Computed values

crystal; space group; system; functional; result; lab value
Cd2Mg2S3Se; #25; -; HSE; "calculated largest eigenvalue gap in the neighborhood of the Fermi level 2.840 eV; calculated E_gap (HOMO-LUMO) 2.840 eV"; -
niobium hemicarbide; #62; (1 0 0) slab, 21.7 Å thick film; RPBE; calculated band gap 0.00 eV; bulk NbC0.5 (alloy, orthorhombic): band gap = 0 eV (a metal, no gap)
WMoTe2S2; -; atomically thin sheet; HSEsol; ionisation energy 5.37 eV; -
Ga3AlP4; #38; -; GGA-PBE; "a 3.895 Å; b 7.789 Å; unit cell dimension c 11.01 Å"; -
In2AlN2P; #8; V_In^{0} center (site 3 of 4), supercell of 36 atoms; r²SCAN; calculated E_gap (HOMO-LUMO) 0.000 eV; -
LaSi2NbO8; I-4m2; -; GGA-PBE; B0 168 GPa; -
cubic ruthenium ditelluride; -; (0 0 1) slab, 9.6 Å thick film; r²SCAN; "average nearest-neighbor distance 2.583 Å; extent of the slab's atomic coordinates along the surface normal 8.012 Å; shortest interatomic distance 2.525 Å"; -
Sc2TiSiO7; #8; -; HSE; calculated lowest direct band-gap energy E_dir 5.958 eV; -